Computed values

dried amorphous SiO₂ substrate with exposed, strained silicon sites and 1.4 × 10¹⁴ free OH groups per cm², C atom (bonded to H and 2 C; C-C 1.36 to 1.44 Å; one of 2 alike) of intact adsorbed MgCp2, adsorbed at a surface density of 0.69 × 10¹⁴ per cm²
functional: HSE06 ΔSCF on r²SCAN+rVV10 geometries
remark: not checked against measurements; one small patch, and a learned potential made the glass; the surface is metastable, as it has a lower form; partly dissociated, with a bond stretched by over 18%; at best metastable, as a reacted form is lower
C 1s XPS chemical shift vs. C bonded to H, 2 C and Mg in gaseous Cp2Mg: 0.78 eV

F-terminated monoclinic HfO₂(001) (7.6 bridging F/nm²), C atom (in C5HF6O2; bonded to O and 2 C; one of 2 alike) of reacted hexafluoroacetylacetone (enol) (split into C5HF6O2 (on Hf) and H (on O)), adsorbed at a surface density of 0.95 × 10¹⁴ per cm²
functional: HSE06 ΔSCF on r²SCAN+rVV10 geometries
remark: not checked against measurements; one of several forms of this termination; the surface is metastable, as it has a lower form; other products may be lower; less sure, as electrons probably drifted into a level that the hole pulls down
core-level C 1s binding-energy shift (relative to C bonded to O and 2 C in gaseous Hhfac, a mean over 2 such atoms): -1.04 eV

bare β-Si3N4(0001), C atom (in C11H22HfN3; bonded to H, 2 C and Hf; one of 4 alike) of reacted HfCp(NMe2)3 (split into C11H22HfN3 (on N and Si) and H (on N)), coverage 0.67 per nm²
functional: PBEsol ΔSCF on r²SCAN+rVV10 geometries
remark: not checked against measurements; the surface is metastable, as it has a lower form; other products may be lower
C 1s XPS chemical shift vs. C bonded to H, 2 C and Hf in the free HfCp(NMe2)3 molecule: 0.35 eV

monoclinic ZrO₂(-111) hydroxylated to 4.5 bridged OH groups/nm², C atom (in C12H10Co2O6; bonded to 3 C and Co) of reacted dicobalt hexacarbonyl tert-butylacetylene (rearranged), adsorbed at a surface density of 0.75 × 10¹⁴ per cm²
functional: r²SCAN ΔSCF on r²SCAN+rVV10 geometries
remark: not checked against measurements; other products may be lower
core-level C 1s binding-energy shift (relative to C bonded to 2 C and 2 Co in gaseous CCTBA): -0.51 eV
initial-state part of the C 1s shift (relative to C bonded to 2 C and 2 Co in gaseous CCTBA): 0.07 eV
final-state (screening) part of the C 1s shift (relative to C bonded to 2 C and 2 Co in gaseous CCTBA): -0.58 eV